Formula & Symmetry & System & Functional & Remark & E_form [eV] \\
\hline
GeS & - & neutral Ge_S center in a sheet, 32-atom cell, S-rich & PBE+D3 & doubtful: it includes the strain energy of another functional's geometry & 2.85 \\
Al2In2P3As & Cm & neutral V_P center (next to 1 Al and 3 In), under +0.5% of biaxial strain in the (001) plane (on the ordered crystal's own axes), 48-atom cell, from the pure elements & r2SCAN & doubtful & 3.22 \\
Sn2Cd2SSe3 & R3m & neutral Cd_i center, 32-atom cell, from the pure elements & LDA & - & 2.17 \\
Al2InP2As & P3m1 & neutral V_As center, 24-atom cell, from the pure elements & PET-OMat-S (machine-learned potential) & - & 1.59 \\
Ga2AlN3 (gallium aluminum nitride) & Imm2 & neutral Ga_Al center, 30-atom cell, from the pure elements & PBE+D3 & doubtful: it includes the strain energy of another functional's geometry & 1.93 \\
MgZn3O4 (magnesium zinc oxide) & Pm & neutral V_Zn center (site 3 of 3), 32-atom cell, from the pure elements & MACE-MPA-0 (machine-learned potential) & - & 4.31 \\
Ge5C & P-1 & neutral Ge vacancy (site 2 of 5), 24-atom cell, Ge-rich & PBE & - & 2.27 \\
Hf2ZrTiO8 & Pm & neutral Hf interstitial, 24-atom cell, from the pure elements & PBE & - & 2.73 \\
PtNiTe2 (platinum nickel telluride) & R3m & neutral Ni_Pt center, under +1.5% of biaxial strain in the (0001) plane, 28-atom cell, from the pure elements & rev-vdW-DF2 & - & 0.38 \\
AlGa2As3 (aluminum gallium arsenide) & I-4m2 & neutral Al_Ga center, 54-atom cell, from the pure elements & r2SCAN & doubtful: it includes the strain energy of another functional's geometry & -0.36 \\
skutterudite Ru4LaP12 & - & neutral Ru_P center, 34-atom cell, from the pure elements & PET-OMAD-S (machine-learned potential) & - & 2.83 \\
SnTiS3Se & P3m1 & neutral Se_S center (site 1 of 6), 36-atom cell, from the pure elements & r2SCAN+D3(BJ)-ATM & doubtful: it includes the strain energy of another functional's geometry & 0.40 \\
WSeTe & P-6m2 & neutral Te_Se center (site 1 of 2), 36-atom cell, from the pure elements & rev-vdW-DF2 & - & 0.68 \\
θ-Al2Cu & I4/mcm & neutral Al vacancy, 24-atom cell, Cu-rich & PBE+D3(BJ) & doubtful: it includes the strain energy of another functional's geometry & 1.41 \\
Li2MgPb & P63/mmc & neutral Li-on-Pb antisite, 24-atom cell, from the pure elements & PET-OMat-S+D3(BJ) (machine-learned potential) & - & 1.67 \\
Zn2Hg3SeTe4 & Cm & neutral Se_Hg center (site 2 of 3), 30-atom cell, from the pure elements & PW91 & doubtful: it includes the strain energy of another functional's geometry & 1.49 \\
SrAlGe (strontium aluminum germanide) & P-6m2 & neutral Al_Ge center, 24-atom cell, from the pure elements & r2SCAN & - & 0.74 \\
Ti2OSSe & P-6m2 & neutral V_Ti center (3-fold site), 30-atom cell, from the pure elements & LDA & doubtful: it includes the strain energy of another functional's geometry & 2.74 \\
WGeSi & Amm2 & neutral Si_Ge center (next to 2 Ge, 3 Si and 5 W), 24-atom cell, from the pure elements & PET-MAD-S 1.6 (machine-learned potential) & - & -0.60 \\
W-Mo-Cu-Al compound WMoCuAl5 & P4/mmm & neutral V_W center, 32-atom cell, from the pure elements & LDA & doubtful: it includes the strain energy of another functional's geometry & 1.41 \\
SnTiZr2N4Cl4 & Fmm2 & neutral Zr_i center, 36-atom cell, from the pure elements & PBE & doubtful: it includes the strain energy of another functional's geometry & -1.25 \\
TiIrO4 (titanium iridium oxide) & Cmmm & neutral V_O center (next to 2 Ir and 1 Ti), 24-atom cell, from the pure elements & r2SCAN & - & 3.88 \\
GaInPAs & Pmm2 & neutral V_As center, 32-atom cell, from the pure elements & r2SCAN+D3(BJ)-ATM & doubtful: it includes the strain energy of another functional's geometry & 3.00 \\
Ta2Si (tantalum silicide) & I4/mcm & neutral V_Ta center, 24-atom cell, Si-rich & PBE & - & 2.15 \\
Sc3InN4 (scandium indium nitride) & I4/mmm & neutral In_Sc center (site 2 of 2), 32-atom cell, from the pure elements & LDA & doubtful: it includes the strain energy of another functional's geometry & 4.95 \\
vacancy-ordered double perovskite SnCs2I6 & - & neutral Cs_i center, 36-atom cell, from the pure elements & LDA & doubtful: it includes the strain energy of another functional's geometry & -3.08 \\
LiSbSn2O6 & R3 & neutral V_Sn center (site 2 of 2), 30-atom cell, from the pure elements & PET-OMat-S (machine-learned potential) & - & 1.93 \\
wurtzite BAs & P63mc & neutral B-on-As antisite, 36-atom cell, As-rich & SCAN & doubtful: it includes the strain energy of another functional's geometry & 3.12 \\
fcc Ti & - & neutral Ti_i center, 27-atom cell, from the pure elements & r2SCAN & - & 3.31 \\
zinc-blende ZnS & F-43m & neutral V_S center, 32-atom cell, S-rich & PBE & doubtful: it includes the strain energy of another functional's geometry & 3.17 \\
Sn2Si4C5Ge & Pm & neutral V_Si center (site 4 of 4), 24-atom cell, from the pure elements & PBE & - & 5.99 \\
In5BN6 & Cm & neutral In interstitial, 36-atom cell, from the pure elements & PET-OMat-S (machine-learned potential) & - & 3.54 \\